Task: estimate the HSE06 hybrid DFT result for an ordered HfAs0.5P0.5(11-20) slab in R3m (d_slab = 7.3 Å) (remark: doubtful: it includes the strain energy of another functional's geometry).
Answer: γ_surf 1.9 J/m2

Task: estimate the r2SCAN+rVV10 result for the (001) surface of HfFeGe in P4/nmm (12.4 Å film).
Answer: γ_surf 1.4 J/m2

Task: estimate the rigid-ion Morse (force field) result for a Mg2SiO4(010) slab in Fddd (d_slab = 7.0 Å).
Answer: γ_surf 1.1 J/m2

Task: estimate the HSE06 hybrid DFT result for the (010) surface of KAuSe in Cmcm (12.2 Å film).
Answer: γ_surf 0.2 J/m2

Q: What does r2SCAN meta-GGA give for the (110) surface of Ag2SnTe3 in Cmc21 (13.5 Å film)?
A: The γ_surf is 0.2 J/m2.

Q: What does HSE06 hybrid DFT give for an Ir3Ru(0001) slab in P6_3/mmc (d_slab = 10.9 Å) (remark: doubtful: it includes the strain energy of another functional's geometry)?
A: The γ_surf is 2.7 J/m2.

Q: What does vdW-DF3-opt2 give for a CuRbTe3(001) slab in C2/c (d_slab = 15.4 Å) (remark: doubtful: it includes the strain energy of another functional's geometry)?
A: The γ_surf is 0.3 J/m2.

Q: What does r2SCAN meta-GGA give for a MoTa3(100) slab in Pmma (d_slab = 11.5 Å)?
A: The γ_surf is 2.7 J/m2.